Computed values

Formula  Space group  Theory  Calculated E_gap [eV]
Zn2GaMg  C2/m  PBEsol  0.00